DFT results

With SCAN, we obtain for TiOF (R-3m) (+1% biaxial strain in the (0001) plane, other dimensions held) a density of states within about 0.2 eV of the Fermi level of 0.625 states/eV per atom, a spin polarisation near the Fermi level of 100 % and a largest spin moment on one atom of 0.956 μB.